## Cl₆KRbZr [I4̄, tetragonal]
LAK results
remark: doubtful
directionally averaged hole effective mass (harmonic mean): 2.236 mₑ

## Co₂FeNi₃ [P4/mmm, tetragonal]
DFT-r2SCAN results
DOS within ~0.2 eV of E_F: 0.651 states/eV per atom
spin polarization near the Fermi level: -62.04 %
largest single-site spin moment (m_max): 2.866 Bohr magnetons

## Fe₂Pt [P3̄m1, trigonal], under 20 GPa
DFT-HSE06 results
DOS within ~0.2 eV of E_F: 0.379 states/eV per atom
spin polarization near the Fermi level: -41.82 %
largest single-site spin moment (m_max): 3.373 Bohr magnetons

## AlCu₂Rh [Pmm2, orthorhombic]
optB88-vdW results
remark: doubtful: it includes the strain energy of another functional's geometry
heat of formation: -0.26 eV per atom

## Bi₂GdNi [P4/nmm, tetragonal]
DFT-r2SCAN results
calculated energy band gap: 0.00 eV

## Cl₂Sr₂Te [P3̄m1, trigonal]
rev-vdW-DF2 results
heat of formation: -2.33 eV per atom

## Li₂Rh₃ [R3̄m, rhombohedral]
MACE-MPA-0 (machine-learned potential) results
VRH shear modulus G: 22.42 GPa
polycrystalline Young's modulus (Hill): 62.28 GPa
elastic constant C11: 212.1 GPa
elastic constant C12: 75.99 GPa
elastic constant C13: 35.13 GPa
elastic constant C33: 148.5 GPa

## Sc3RuCoGa4 [P-6], -0.8% biaxial strain in the (0001) plane
DFT-r2SCAN results
DOS within ~0.2 eV of E_F: 0.549 states/eV per atom
E_strain: 1.313 meV atom⁻¹
mean in-plane normal stress in the tension-positive convention: -1.490 GPa

## CoO₂S₂Sr₂Zn [P3m1, trigonal]
DFT-r2SCAN results
magnetic moment: 0.38 μ_B/atom

## BaN₂Zr [R3̄m, rhombohedral]
DFT (LDA) results
heat of formation: -1.75 eV per atom

## Ca₂CN₂H₂ [P3̄m1, trigonal]
AM05 results
electron effective mass: 0.78 mₑ

## KNi2Sb2P2 [Immm], +1.5% shear strain between [010] and [001]
PET-MAD-S 1.6 (machine-learned potential) results
E_strain: 0.239 meV atom⁻¹
shear stress: 0.239 GPa